Simulation summary

| Formula | Space group | Case | Method | Remark | Result | measured |
|---|---|---|---|---|---|---|
| monoclinic La2SSe2 | C2/m | - | PET-MAD-S 1.6 (machine-learned potential) | - | lowest q = 0 optical phonon frequency ν_opt (minus sign if imaginary) 42.36 1/cm | - |
| tetragonal MgLi2SiS4 | I-42m | - | DFT (LDA) | - | V/N 19.2 Å^3/atom | - |
| rhombohedral W2RhAl3 | R-3m | - | SevenNet-0 (machine-learned potential) | - | ΔEf -0.41 eV/atom | - |
| hexagonal Ta2Nb2MoP5 | P-6m2 | P-6m2 ordering, 20% unlike pairs | MS1 | doubtful: it includes the strain energy of another functional's geometry | ΔE relative to the P-6m2 ordered structure (13% unlike pairs) -3.138 meV atom⁻¹ | - |
| tetragonal Ru5CoNi2 | I4/mmm | at 8 GPa | LDA (VWN) | - | electronic density of states near the Fermi level (within about 0.2 eV) 1.204 states/eV per atom; DOS spin polarization near EF -7.33 %; largest on-site spin moment 1.018 μB | - |
| Cd2HgZnSeTe3 | Pmm2 | - | DFT-r2SCAN | - | lowest q = 0 optical phonon frequency ν_opt (minus sign if imaginary) 19.49 1/cm | - |
| tetragonal CoPtPd2 | I-4m2 | - | DFT-PBEsol | - | elastic tensor component C12 197.8 GPa; elastic tensor component C13 184.0 GPa; elastic tensor component C33 309.7 GPa; elastic tensor component C44 121.5 GPa; largest on-site spin moment 2.048 μB; Hill-averaged Poisson ratio 0.322 | - |
| B8AsP3Sb4 | C2 | - | PET-OMAD-S (machine-learned potential) | - | Hill shear modulus 94.15 GPa; Hill-averaged Young's modulus 226.9 GPa; Hill-averaged Poisson ratio 0.205; theoretical Vickers hardness (Hv, empirical model) 14.22 GPa; polycrystalline P-wave velocity 6.933 km/s; S-wave velocity of the polycrystalline material 4.223 km/s | - |
| hexagonal W4GeC2As | P-6m2 | - | DFT-r2SCAN | - | ΔEf 0.19 eV/atom | - |
| orthorhombic Th4N2Sb2SO | C222 | - | MACE-MPA-0 (machine-learned potential) | - | ΔEf -1.75 eV/atom | - |
| hexagonal MgLaPd | P-62m | - | DFT-r2SCAN | - | cell length a 7.750 Å; length of lattice vector c 4.152 Å; crystallographic density Dx 6.220 g cm⁻³; average nearest-neighbor distance 2.939 Å | a = 7.718 Å (ZrNiAl type) |
| triclinic C16H8N2 | P-1 | at 2 GPa | HSE06+D3 | - | calculated energy gap 1.95 eV | - |